Simulation summary

With r2SCAN meta-GGA, we obtain for Cu₂Pd₉Ti (P4/mmm, no. 123) a rigidity modulus of 57.8 GPa, an elastic modulus (E) of 157 GPa, a Poisson's ratio (μ) of 0.36, a density ρ of 10.9 g/cm^3, a bulk modulus of 181 GPa and a universal anisotropy index A^U of 1.3.
Calculations on MgRh2IrC (P4/mmm) with r2SCAN meta-GGA yield a rigidity modulus of 109 GPa, an elastic modulus (E) of 284 GPa, a Poisson's ratio (μ) of 0.30, a density ρ of 10.9 g/cm^3, a bulk modulus of 230 GPa and a universal anisotropy index A^U of 0.44.
With r2SCAN meta-GGA, we obtain for ordered Nb₃In₀.₅Al₀.₅ (Pm3̄, no. 200) a rigidity modulus of 37.4 GPa, an elastic modulus (E) of 104 GPa, a Poisson's ratio (μ) of 0.39, a density ρ of 8.04 g/cm^3, a bulk modulus of 163 GPa and a universal anisotropy index A^U of 2.3.
With r2SCAN meta-GGA, we obtain for Au₂BaP₄ (Fddd, no. 70) a rigidity modulus of 15.8 GPa, an elastic modulus (E) of 42.4 GPa, a Poisson's ratio (μ) of 0.35, a density ρ of 6.67 g/cm^3, a bulk modulus of 39.2 GPa and a universal anisotropy index A^U of 5.5.